Formula, System, Functional, Remark, ΔE relative to the polar phase [meV per 5-atom cell]
monolayer Al2SeTe2 in the α-In2Se3 structure with atomic sequence Se–Al–Te–Al–Te from bottom to top, "vs. polar structure (tetrahedral metal below), AbCaB phase with octahedral metals and centred middle anion, lattice fixed to that of the polar structure", LDA, "not checked against measurements; rough, as the gap is nearly or fully closed; the gap closes away from the polar form, so it's sensitive to the k-mesh", 49.50
"1L AlInS3 (α-In2Se3 prototype, bottom→top S-Al-S-In-S)", "reversed form (fourfold metal on top), relaxed cell, vs. polar form with fourfold metal at bottom", PBEsol, not checked against measurements, 84.81
α-In2Se3-type monolayer of GaInSeTe2 with Te-Ga-Se-In-Te stacking from the bottom, "reversed form (fourfold metal on top), relaxed cell, vs. polar form with fourfold metal at bottom", r2SCAN+rVV10, "not checked against measurements; the gap closes away from the polar form, so it's sensitive to the k-mesh", 545.57
α-In2Se3-type monolayer of AlInSSe2 with Se-Al-S-In-Se stacking from the bottom, "AbBaC-stacked polar form on its own relaxed lattice, the reference polar form having its fourfold metal below", PBEsol, not checked against measurements, 3.29
an α-In2Se3-type monolayer of In2SSe2 (Se-In-S-In-Se from the bottom), "in a form with sixfold metals and the middle anion off-centre, on the polar form's lattice", r²SCAN, not checked against measurements, 96.80